Computed values

Calculations on the (101) surface of SnGe<sub>2</sub> in I4<sub>1</sub>/amd (H-capped slab of thickness 8.2 Å) with HSE06 yield a calculated band gap of 0.8 eV.
With PBEsol, we obtain for the (010) surface of Pb3SSe2 in C2/c (6.4 Å film) a calculated band gap of 0.0 eV.
With PBEsol, we obtain for the (010) surface of ordered Mg<sub>0.25</sub>Cd<sub>0.75</sub>S<sub>0.75</sub>Se<sub>0.25</sub> in Cm (10.3 Å thick film) a calculated band gap of 1.8 eV.
With r²SCAN+SOC, we obtain for the (311) surface of Ra<sub>2</sub>Sn in Fm-3m (10.2 Å thick film) a calculated band gap of 0.0 eV.
With LDA, we obtain for a 2D slab of ordered MoSe<sub>0.5</sub>Te<sub>1.5</sub> in Pm (3-layer slab) a calculated band gap of 0.0 eV.
Calculations on a 2D slab of Sn<sub>2</sub>NiF<sub>6</sub> in P-3 (2-layer slab) with HSE06 yield a calculated band gap of 4.7 eV.
Calculations on the (110) surface of Fr2KYBr6 in Fm-3m (8.2 Å film) with HSE06 yield a calculated band gap of 5.1 eV.
Calculations on VW<sub>2</sub>GeSi<sub>5</sub> in Fmm2 with HISS yield a calculated band gap of 0.0 eV.
Calculations on SrBiVO<sub>5</sub> in P-1 with HSE06 yield a calculated band gap of 4.1 eV.
With HSE06, we obtain for the (001) surface of Au<sub>8</sub>AgIn<sub>2</sub> in Immm (11.8 Å thick film) a calculated band gap of 0.0 eV.
Calculations on SrPdAuAsBi in P4/nmm with HSE06 yield a calculated band gap of 0.0 eV.
With HSE06, we obtain for the (110) surface of Ba<sub>3</sub>O in Cmme (6.0 Å thick film) a calculated band gap of 0.0 eV.
Calculations on Co<sub>2</sub>PtNi<sub>8</sub> in C2/m with HISS yield a calculated band gap of 0.0 eV.
With LDA, we obtain for the (11-20) surface of η-Ti3N2 in R-3m (8.9 Å film) a calculated band gap of 0.0 eV.
Calculations on BaCaZn2Sn2 in P-3m1 with optPBE-vdW yield a calculated band gap of 0.0 eV.
With rev-vdW-DF2, we obtain for HfTaTeSSe2 in C2/m a calculated band gap of 0.0 eV.
With HSE06, we obtain for the (100) surface of FeCoPt4Ni2 in I4/mmm (3.8 Å film) a calculated band gap of 0.0 eV.
Calculations on the (010) surface of LaY2Ni4Zn2 in C2/m (4.1 Å film) with HSE06 yield a calculated band gap of 0.0 eV.
With SOGGA, we obtain for Mg<sub>3</sub>RuPd<sub>2</sub>InGe<sub>2</sub> in Amm2 a calculated band gap of 0.0 eV.
With MGGAC, we obtain for the (11-20) surface of Pd<sub>2</sub>AsTe in P-6m2 (7.9 Å thick film) a calculated band gap of 0.0 eV.
Calculations on the (001) surface of CoAsTe in P2<sub>1</sub>3 (8.9 Å thick film) with HSE06 yield a calculated band gap of 0.9 eV.
With HSE06, we obtain for the (10-10) surface of Zr<sub>3</sub>Pt<sub>2</sub>PdZn<sub>3</sub> in P-62m (6.2 Å thick film) a calculated band gap of 0.0 eV.
With HSE06, we obtain for the (110) surface of YSc<sub>4</sub> in I4/mmm (4.7 Å thick film) a calculated band gap of 0.0 eV.
With PBEsol, we obtain for the (001) surface of Ba2PbF6 in Immm (6.4 Å film) a calculated band gap of 4.6 eV.